First-principles data

Task: estimate the r²SCAN+rVV10 result for a (1 1 0)-oriented CuHg2AlTe4 surface in Pmn21, No. 31.
Answer: surface energy γ 0.27 J/m2

Task: estimate the r2SCAN result for a (2 1 0)-oriented Nb3Mo surface in P4/mmm, No. 123.
Answer: surface energy γ 2.70 J/m2

Q: What does r²SCAN+rVV10 give for a (1 1 0)-oriented Ag2BeSnS4 surface in I-42m, No. 121 (remark: may be polar)?
A: The surface energy γ is 0.63 J/m2.

Q: What does r2SCAN give for a (01-12)-oriented Ca2Rh3Si surface in R-3m, No. 166?
A: The surface energy γ is 1.35 J/m2.